First-principles data

compound; symmetry; theory; remark; avg. Fermi velocity v_F [10⁵ m/s]
TaVSi; P3m1; LDA; doubtful; 3.630